First-principles data

Fe₂PdPt [#25] | DFT-PBE | magnetic moment: 1.59 μB/atom
Cu₂F₇KMn [#12] | DFT-r2SCAN | magnetic moment: 0.57 μB/atom